Q: What does HSE06//r2SCAN+rVV10 give for the removal of one surface atom as SiCl2(g) on partially Cl-substituted Si(111):H (one H per top Si atom, 2.6 H nm⁻² exchanged for Cl) (A = 1.15 nm² per surface cell) (remark: not checked against measurements; an upper bound)?
A: The removal energy (at the easiest site found, with any ligands taken from the surface) is 6.32 eV.

Q: What does rev-vdW-DF2//r2SCAN+rVV10 give for the removal of one surface atom as ZrF4(g) on fluorinated monoclinic ZrO2(-111) (restructured, F-bearing) after a surface uptake of 4.5 HF nm⁻² (A = 1.33 nm² per surface cell) (remark: not checked against measurements; a rebuilt layer, which a real surface needn't reach; an upper bound)?
A: The removal energy (at the easiest site found, with any ligands taken from the surface) is 2.03 eV.